Calculated properties

compound, space group, case, functional, remark, result
zinc-blende GaAs, F-43m, "As on Ga's site next to O on As's site, charge 0, spin 1/2, about C3v symmetry, nucleus: O with 3 Ga at 1.98 Å, part of the defect, 3.11 Å from the atom with the most spin", PBEsol on HSE06 geometries, this charge is never the stable one; the cell is far too small for this state, ¹⁷O isotropic hyperfine coupling constant -141 MHz; anisotropic ¹⁷O hyperfine coupling constant b (A∥ = a + 2b) -1.40 MHz; CQ(¹⁷O) 7.45 MHz; ∫(ρ↑ − ρ↓) dV over the atom's Voronoi cell 0.039 electrons
monoclinic zirconium dioxide, -, "Y_Zr-N_O complex, charge -1, spin 1/2, on the O site with 4 Zr at a mean 2.21 Å, about C1 symmetry, nucleus: O with 4 Zr at 2.14 to 2.34 Å, 2.62 Å from the atom with the most spin", DFT-HSE06, this charge is never the stable one, ¹⁷O isotropic hyperfine coupling constant -12.4 MHz; anisotropic ¹⁷O hyperfine coupling constant b (A∥ = a + 2b) -5.21 MHz; CQ(¹⁷O) -0.78 MHz; asymmetry of the EFG tensor 0.65; ∫(ρ↑ − ρ↓) dV over the atom's Voronoi cell 0.029 electrons; Ns↑ − Ns↓ in the atom's PAW sphere 0.002 electrons
B1 magnesium oxide, -, "v_Mg-Na_Mg complex, charge -1, spin 1, about C2v symmetry, nucleus: O with 4 Mg at 2.02 to 2.17 Å and 1 Na at 2.25 Å, with the most spin, mean of 2 alike", r²SCAN on HSE06 geometries, in a test radical the isotropic part was over 25% off the all-electron value, ¹⁷O isotropic hyperfine coupling constant -39.2 MHz; anisotropic ¹⁷O hyperfine coupling constant b (A∥ = a + 2b) -49.9 MHz
HfZrO4, Pc, "Sr on Hf's site next to Ti on Hf's site, polar orthorhombic phase, Hf and Zr in alternate (001) planes, charge -1, spin 1/2, about C1 symmetry, nucleus: O with 1 O at 2.07 Å, 2 Zr at 2.15 to 2.40 Å and 2 Hf at 2.16 to 2.27 Å, 2.07 Å from the atom with the most spin", DD-PBE0 on HSE06 geometries, this charge is never the stable one, ¹⁷O isotropic hyperfine coupling constant -74.7 MHz; anisotropic ¹⁷O hyperfine coupling constant b (A∥ = a + 2b) -60.2 MHz; CQ(¹⁷O) -5.67 MHz; ∫(ρ↑ − ρ↓) dV over the atom's Voronoi cell 0.365 electrons
monoclinic gallium(III) oxide, -, "v_O-S_O complex, charge +1, spin 1/2, on the O site with 3 Ga at a mean 1.91 Å and the O site with 3 Ga at a mean 1.91 Å, about C1 symmetry, nucleus: O with 3 Ga at 1.84 to 1.95 Å, 1.85 Å from the atom with the most spin", PBEsol on HSE06 geometries, this charge is never the stable one, ¹⁷O isotropic hyperfine coupling constant -28.4 MHz; anisotropic ¹⁷O hyperfine coupling constant b (A∥ = a + 2b) -6.50 MHz; CQ(¹⁷O) 6.52 MHz; ∫(ρ↑ − ρ↓) dV over the atom's Voronoi cell 0.042 electrons
m-hafnia, -, "Ta_Hf-Mg_Hf complex, charge -2, spin 1/2, about C1 symmetry, nucleus: O with 1 Ta at 2.02 Å and 2 Hf at 2.06 to 2.11 Å, 2.02 Å from the atom with the most spin", r²SCAN on HSE06 geometries, in a test radical the isotropic part was over 25% off the all-electron value, ¹⁷O isotropic hyperfine coupling constant -0.48 MHz; anisotropic ¹⁷O hyperfine coupling constant b (A∥ = a + 2b) -2.92 MHz
alpha-quartz silica, -, "K_i-Al_Si complex, charge +1, spin 1/2, about C1 symmetry, nucleus: O with 2 Si at 1.61 to 1.63 Å, 4.84 Å from the atom with the most spin", DD-PBE0 on HSE06 geometries, "HSE06, which gave the structure, may spread the hole too far", ¹⁷O isotropic hyperfine coupling constant -5.13 MHz; anisotropic ¹⁷O hyperfine coupling constant b (A∥ = a + 2b) -1.58 MHz; CQ(¹⁷O) -5.54 MHz; ∫(ρ↑ − ρ↓) dV over the atom's Voronoi cell 0.008 electrons
IGZO, P2/m, "Ir_Ga defect, Ga and Zn ordered in rows, charge 0, spin 1, about Cs symmetry, nucleus: O with 2 Zn at 1.96 Å, 1 Ga at 2.04 Å and 1 Ir at 2.10 Å, 2.1 Å from the atom with the most spin", r²SCAN on HSE06 geometries, in a test radical the isotropic part was over 25% off the all-electron value, ¹⁷O isotropic hyperfine coupling constant -55.6 MHz; anisotropic ¹⁷O hyperfine coupling constant b (A∥ = a + 2b) -8.37 MHz
α-aluminum oxide, R-3c, "Be_Al defect, charge +1, spin 1, about C1 symmetry, nucleus: O with 4 Al at 1.88 to 2.02 Å, 2.45 Å from the atom with the most spin", PBEsol on HSE06 geometries, -, ¹⁷O isotropic hyperfine coupling constant -7.45 MHz; anisotropic ¹⁷O hyperfine coupling constant b (A∥ = a + 2b) -14.3 MHz; CQ(¹⁷O) -1.25 MHz; ∫(ρ↑ − ρ↓) dV over the atom's Voronoi cell 0.176 electrons
rutile germania, -, "Si_Ge-Al_Ge complex, charge 0, spin 1/2, about Cs symmetry, nucleus: O with 1 Si at 1.78 Å and 2 Ge at 1.89 to 1.95 Å, 2.54 Å from the atom with the most spin, mean of 2 alike", r²SCAN on HSE06 geometries, in a test radical the isotropic part was over 25% off the all-electron value, ¹⁷O isotropic hyperfine coupling constant -4.43 MHz; anisotropic ¹⁷O hyperfine coupling constant b (A∥ = a + 2b) -6.88 MHz
tetragonal rutile tin dioxide, -, "Mn_Sn defect, charge 0, spin 3/2, about D2h symmetry, nucleus: O with 3 Sn at 2.06 to 2.08 Å, 4.62 Å from the atom with the most spin, mean of 2 alike", PBEsol on HSE06 geometries, -, ¹⁷O isotropic hyperfine coupling constant 0.28 MHz; anisotropic ¹⁷O hyperfine coupling constant b (A∥ = a + 2b) 0.23 MHz; CQ(¹⁷O) 6.71 MHz; ∫(ρ↑ − ρ↓) dV over the atom's Voronoi cell -0.003 electrons
anatase TiO2, I41/amd, "Ni on Ti's site, charge -1, spin 1/2, about D2d symmetry, nucleus: O with 2 Ti at 1.86 to 1.93 Å and 1 Ni at 1.98 Å, 1.98 Å from the atom with the most spin, mean of 4 alike", DD-PBE0 on HSE06 geometries, -, ¹⁷O isotropic hyperfine coupling constant -43.3 MHz; anisotropic ¹⁷O hyperfine coupling constant b (A∥ = a + 2b) -6.11 MHz; CQ(¹⁷O) -2.78 MHz; ∫(ρ↑ − ρ↓) dV over the atom's Voronoi cell 0.034 electrons